Simulation summary

Formula & Space group & System & Method & Lowest formation energy of an AB + BA antisite defect pair [eV] \\
\hline
BaRh₂B₂ & No. 139 & - & DFT-r2SCAN & 3.96 \\
Mn₁₂Ge₅ & No. 155 & - & DFT-r2SCAN & 1.27 \\
PdGe & No. 129 & - & DFT-r2SCAN & 1.60 \\
Ag₂InGaO₄ & No. 10 & elements: metals & DFT-r2SCAN & -0.20 \\
MnCoNiSn & No. 129 & elements: metals & DFT-r2SCAN & 0.15 \\
chalcopyrite ZnSiAs₂ & No. 122 & - & DFT-r2SCAN & 1.16 \\
Sc₂Fe₃Si & No. 194 & - & DFT-r2SCAN & 1.25 \\
URhGa₅ & No. 123 & - & DFT-r2SCAN & 2.24 \\
columbite MgNb₂O₆ & - & - & DFT-HSE06 & 1.39 \\
Fe₂Ga₅ & No. 127 & elements: metals & DFT-r2SCAN & 1.49 \\
Mg₂ZnTe₃ & No. 9 & - & r2SCAN+rVV10 & 0.01 \\
CaSn₄Te₅ & No. 139 & - & r2SCAN+rVV10 & 0.30 \\
ScAsS & No. 129 & - & DFT-r2SCAN & 3.81 \\
FeCuAl & No. 129 & - & DFT-r2SCAN & 0.39 \\
Fe₁₄GaGe & No. 123 & - & DFT-r2SCAN & 0.01 \\
InAsSe & Pnma & - & DFT-r2SCAN & 2.10 \\